First-principles data

With DFT-r2SCAN, we obtain for RuYGeH (space group P4/nmm, tetragonal) a net magnetization of 0.0 μ_B/atom.
Calculations on Mg5Al6O14 (space group P2/m) with DFT-HSE06 yield a calculated minimum direct band gap of 6.49 eV.
With HSE06+D3, we obtain for SnCd₂SiAs₄ (space group I-4, tetragonal) a calculated band gap of 1.1 eV.
With DFT-r2SCAN, we obtain for Ga₁₀Zn₂SiAs₂Te₁₃ (space group P1, triclinic) a bulk modulus of 23 GPa.
Calculations on Ba3Al2Sb4 (space group C2/m) with DFT-HSE06 yield a calculated minimum direct band gap of 0.72 eV, a mass per unit volume of 4.81 g/cm3 and a ΔE vs. competing phases of 45 meV per atom.
With DFT-r2SCAN, we obtain for the (10-11) surface of SnAu₆Ge₃Si₆P₁₂ (space group R3m, rhombohedral) (remark: may be polar) a surface energy per unit area of 0.9 J/m^2.
With r²SCAN+U, we obtain for MgNi3O4 (space group Pm-3m) a mass per unit volume of 5.99 g/cm3 and a ΔE vs. competing phases of -4 meV per atom.
With r²SCAN's bands fitted to HSE06's (with spin-orbit coupling), we obtain for pyrite-type CdS₂ (temperature: 900, bands: hse06, carriers: electrons, doping: 19) a HSE06+SOC band gap of the bands used of 2.21 eV.
Calculations on Ba2LaAgHf4O12 (space group Pm) (temperature: 300) with Boltzmann equation in r²SCAN yield an average κL (r2SCAN, 300 K) of 1.83 W m-1 K-1, a lowest directional κL at 300 K (r2SCAN, phonon BTE) of 1.63 W m-1 K-1, a max/min LTC anisotropy at 300 K (DFT-r2SCAN + BTE) of 1.23, a mode-averaged phonon linewidth normalized by frequency at 300 K with the r2SCAN meta-GGA of 4.8 % and an off-diagonal fraction κOD/κL at 300 K (BTE, r2SCAN) of 33.37 %.
Calculations on Re₄W₃Al₄NaO₂₇ (space group Pc, monoclinic) with DFT-r2SCAN yield a width of the transparency window above the lowest plasmon of 1.24 eV, a width of the photon-energy interval showing hyperbolic behaviour of 0.42 eV, a chroma of 46, a colour coordinate a* of 41, a CIELAB yellow-blue coordinate b* of -21 and a solar absorptance of a flat surface of 46 %.
Calculations on Al₃Cu₂Mn₂Cr₃Si₈ (space group P4/mmm, tetragonal) with DFT-r2SCAN yield an atomic volume of 12 Å³/atom.
Calculations on SnMg₂SiN₄ (space group I-42m, tetragonal) with DFT-r2SCAN yield a formation energy per atom of -0.9 eV per atom.
With optB86b-vdW, we obtain for Na₈CsBr (space group P4mm, tetragonal) a calculated band gap of 0.0 eV.
With DFT-r2SCAN, we obtain for V₂Be₂ZnO₈ (space group P-3, trigonal) a formation energy per atom of -2.5 eV per atom.
With DFT-r2SCAN, we obtain for Y₇CaN₈ (space group Fm-3m, cubic) an atomic volume of 15 Å³/atom.
Calculations on Ir₄YCa (space group F-43m, cubic) with DFT-r2SCAN yield a formation energy per atom of -0.7 eV per atom.
With r²SCAN+DMFT at 600 K with a fixed double counting, we obtain for Fe3Al (space group I4/mmm) (double counting: fixed, bands: r2scan, kelvin: 600) a sensitivity of the electrical resistivity to a factor-of-ten decrease in the assumed scattering rate of 9 %, a paramagnetic-state power factor at 600 K from dynamical mean-field theory of 0.4 μW/(cm K²) and a paramagnetic DMFT electronic thermal conductivity at 600 K of 9.8 W m-1 K-1.
With r²SCAN+DMFT at 600 K with a fixed double counting, paramagnetic, with an assumed rate for phonons, we obtain for Ni₃Fe₃B₂ (space group P2₁, monoclinic) an electrical resistivity ρ of the paramagnetic phase at 600 K from DMFT of 134 μΩ·cm and a DMFT thermopower in the paramagnetic state at 600 K of -6 μV K⁻¹.
Calculations on Ta₂SnCoO₈ (space group Cmmm, orthorhombic) with a learned potential, harmonic, on a structure that the potential relaxed and DFT didn't yield a wavenumber of the lowest-lying q = 0 optical phonon computed with an ML potential (negative for an unstable mode) of 34 cm⁻¹, an ω_max(Γ) (MLIP, no LO-TO splitting) of 846 cm⁻¹, a minimum phonon frequency over cell-doubling q-points with a machine-learned interatomic potential (negative values denote imaginary frequencies) of 38 cm⁻¹, an imaginary soft-mode frequency from an ML potential (most negative value, 0 if none) of 0 cm⁻¹, a maximum phonon frequency (machine-learning potential) of 863 cm⁻¹ and a ⟨ωph⟩ (ML potential) of 376 cm⁻¹.
With DFT-r2SCAN, we obtain for the (11-20) surface of NiCoZr₂GeSb (space group R3m, rhombohedral) (spin polarization neglected) an ionisation energy of 4.0 eV.
Calculations on Er2HfS5 (space group Pnma) with r²SCAN+rVV10 (remark: 4f moments left out) yield a net magnetization of 0.0 μ_B/atom.
Calculations on IrBO₃ (space group R-3c, rhombohedral) (temperature: 300, mass of: Ir, mass: 102.9) with Boltzmann equation in r²SCAN, with Ir's mass set to 102.9 yield an orientation-averaged phonon thermal conductivity at 300 K from the Boltzmann transport equation using r²SCAN and a modified mass for one element of 64.02 W m-1 K-1, a lattice thermal conductivity along the most conductive direction at 300 K (BTE, r2SCAN, atomic mass of one element changed) of 66.12 W m-1 K-1, a lattice thermal conductivity along the least conductive direction at 300 K (BTE, r2SCAN, one element's atomic mass modified) of 59.81 W m-1 K-1, a ratio of maximum to minimum directional lattice thermal conductivity at 300 K from the Boltzmann transport equation with r2SCAN and an altered atomic mass for one element of 1.11, an orientationally averaged lattice thermal conductivity κl at 300 K with monoisotopic elements and mass substitution on one species (Peierls–Boltzmann equation, r2SCAN) of 64.60 W m-1 K-1 and an average phonon linewidth-to-frequency ratio at 300 K from the r2SCAN Boltzmann transport equation with the mass of one element modified of 0.47 %.
Calculations on the (100) surface of PSe (space group P2₁/c, monoclinic) with r²SCAN+rVV10 yield a surface energy per unit area of 0.1 J/m^2.
Calculations on In₂GeS (space group I-42d, tetragonal) with Boltzmann equation in r²SCAN+rVV10 yield an off-diagonal fraction κOD/κL at 300 K (BTE, r2SCAN) of 1.48 %, a max/min LTC anisotropy at 300 K (DFT-r2SCAN + BTE) of 1.08, a lowest directional κL at 300 K (r2SCAN, phonon BTE) of 7.91 W m-1 K-1, a mean ratio of phonon line width to phonon frequency at 300 K (DFT-BTE, r2SCAN) of 0.88 % and a r²SCAN+rVV10 κl,avg at T = 300 K of 8.34 W m-1 K-1.
With r²SCAN+rVV10, we obtain for OsO₂Br₂ (space group I4/mmm, tetragonal) a rigidity modulus of 41 GPa and a Young's modulus of elasticity of 103 GPa.
Calculations on K5CuO4 (space group P-1) with r²SCAN+U yield a rigidity modulus of 12 GPa and a Young's modulus of elasticity of 30 GPa.
Calculations on Ge₂Te₃ (space group P-3m1, trigonal) (spin-orbit: if heavy) with Eliashberg theory (on r²SCAN's linear response, with PBEsol's spin-orbit correction) yield an intrinsic coherence length ξ0 (r²SCAN, SOC-corrected where applicable) of 163 nm, a relative width of the superconducting gap distribution on the Fermi surface in r2SCAN, with any spin-orbit coupling correction of 21 % and a λep⟨(ħω)²⟩ in r²SCAN, including any correction for spin–orbit coupling of 76 meV².
With an independent-particle absorption spectrum (r²SCAN, shifted to HSE06's gap), we obtain for SnZr₂Ba₄TeO₁₂ (space group R3, rhombohedral) a calculated energy of the absorption threshold above the fundamental gap of 0.20 eV, a birefringence at 589 nm of 0.045 and a real refractive index (589 nm) of 2.24.
Calculations on Sc3GeTe2 (space group Immm) (spin-orbit: if heavy) with the Boltzmann equation for a metal (r²SCAN, scaled by Ziman's formula, with PBEsol's spin-orbit correction) yield a phonon-limited resistivity at 77 K from the Ziman formula (r2SCAN, including any spin-orbit correction) of 3.89 μΩ·cm.
Calculations on MnFe8Rh3 (space group Pmmm) with DFT-r2SCAN yield a maximum on-site magnetic moment of 3.62 μ_B, a net magnetization of 2.23 T, a modulus of the electron spin polarization P(EF) of 56 % and an energy of the lowest non-ferromagnetic order relative to the ferromagnetic state of 37 meV per magnetic atom.
Calculations on Sc₇La₉O₂₄ (space group P-1, triclinic) with DFT-r2SCAN yield a formation energy per atom of -3.8 eV per atom.
Calculations on Cu₃TlS₂ (space group C2/m, monoclinic) with perturbation theory (r²SCAN) yield an electronic contribution to the dielectric constant as entered in AMSET of 11.5.